Computed values

## WSSe, neutral S-on-W antisite in a sheet, 36-atom host supercell, chemical potentials taken from the elemental phases
r2SCAN results
formation energy: 5.6 eV

## monoclinic Rb2GeSe3 (C2/m), I on the Se site (site 1 of 3), I doping level: 5.56%
PBEsol results
remark: doubtful
net spin magnetisation per cell: 1 Bohr magnetons

## trigonal In2AlAsSb2 (P3m1), Ge on the In site (next to 1 As and 3 Sb), 1 in every 8, with +2% equibiaxial strain parallel to (0001) in the ordered crystal's frame
PBEsol results
remark: doubtful
substitutional energy: 0.7 eV

## β-Zn2V2O7
r2SCAN results
ΔHf: -2.2 eV atom⁻¹